DFT results

Crystal & Method & Remark & Nearest-neighbour Al_ads–Ni_surf distance [Å] & Minimum Al-Al bond length between adsorbate and surface [Å] & Nearest-neighbour C_ads–Ni_surf distance [Å] & Nearest-neighbour C_ads–Al_surf distance [Å] & Longest Al–C bond in the adsorbed species [Å] & Longest carbon-carbon bond length in the adsorbate [Å] \\
\hline
Al(C2H5)2Cp adsorbed on Al/Ni-terminated NiAl(110) & rev-vdW-DF2 & some starts fell apart, so it may be short-lived & 2.59 & 2.72 & 2.09 & 2.16 & 2.37 & 1.54 \\